Simulation summary

[PBE+D3(BJ)] Mo2 S7 Se1 Ta2 in P3m1: lattice parameter along the a axis = 3.243 Å, c lattice constant = 24.18 Å, ρ_calc = 6.463 g/cm^3, mean NN distance = 2.445 Å